Simulation summary

When SbVS4 (P-6m2) (spins ferromagnetic) is calculated with DFT-r2SCAN, the mean density of states in a window of roughly ±0.4 eV centred on EF is 0.365 states/eV per atom, the spin polarization around the Fermi energy is 11.12 % and the maximum site-projected spin moment is 1.098 μB.
We ran DFT-PBEsol on IrCo₂NiSi₈ (C2/m) and found that its mean density of states in a window of roughly ±0.4 eV centred on EF is 0.283 states/eV per atom.
When pyrite-type platinum dibismuthide (Pa3̄) is calculated with DFT-PBEsol, the mean density of states in a window of roughly ±0.4 eV centred on EF is 0.364 states/eV per atom.
We ran TPSS on NbW2MoS8 (P3m1) (remark: doubtful) and found that its mean density of states in a window of roughly ±0.4 eV centred on EF is 0.184 states/eV per atom.
When Ir₂Al₉ (P2₁/c) is calculated with DFT-PBE, the mean density of states in a window of roughly ±0.4 eV centred on EF is 0.228 states/eV per atom.
When Au₈In₃Bi (P6̄m2) is calculated with DFT-r2SCAN (remark: doubtful), the mean density of states in a window of roughly ±0.4 eV centred on EF is 0.308 states/eV per atom.
We ran DFT (LDA) on Ta6WB7 (C2/m) (on the lattice of Ta6WC7) and found that its mean density of states in a window of roughly ±0.4 eV centred on EF is 0.202 states/eV per atom.
We ran DFT-PBEsol on Pt3In2 (P63/mmc) (-0.75% uniaxial strain along [0001]) (remark: doubtful) and found that its mean density of states in a window of roughly ±0.4 eV centred on EF is 0.205 states/eV per atom.
When CuCr₂Se₄ (Fd3̄m) is calculated with DFT-PBEsol, the mean density of states in a window of roughly ±0.4 eV centred on EF is 0.333 states/eV per atom, the spin polarization around the Fermi energy is 65.74 % and the maximum site-projected spin moment is 2.760 μB. In experiments on it, the ordered moment is 2.8079 μB (spinel, for Cr, 4.2 K, B site).
We ran GFN1-xTB (tight binding) on Ti₅S₈ (C2/m) (under biaxial strain of +1.2% in the (001) plane) (remark: doubtful: it relaxed to a cell whose proportions differ from the given one's by over 8%) and found that its mean density of states in a window of roughly ±0.4 eV centred on EF is 1.565 states/eV per atom, its strain energy Es is 2.631 meV/atom and its half-trace of the in-plane stress tensor (compression negative) is 1.538 GPa.
We ran LAK on GeSi₂Sb₄ (P2₁/m) and found that its mean density of states in a window of roughly ±0.4 eV centred on EF is 0.303 states/eV per atom.
We ran LDA+U on tetragonal Tl-2201 (remark: doubtful) and found that its mean density of states in a window of roughly ±0.4 eV centred on EF is 0.122 states/eV per atom.
We ran DFT-r2SCAN on Ag₂Ni₃SbO₈ (R3̄m) and found that its mean density of states in a window of roughly ±0.4 eV centred on EF is 0.378 states/eV per atom, its spin polarization around the Fermi energy is 86.84 % and its maximum site-projected spin moment is 1.088 μB.
We ran DFT-r2SCAN on ZrMoN₂ (P3m1) and found that its mean density of states in a window of roughly ±0.4 eV centred on EF is 0.406 states/eV per atom.
When MnFePtNi (Pmmm) (+2.25% shear strain between [100] and [010]) is calculated with SCAN, the mean density of states in a window of roughly ±0.4 eV centred on EF is 0.612 states/eV per atom and the maximum site-projected spin moment is 3.655 μB.
We ran DFT-PBEsol on Ta₃WS₈ (Cmmm) and found that its mean density of states in a window of roughly ±0.4 eV centred on EF is 0.513 states/eV per atom.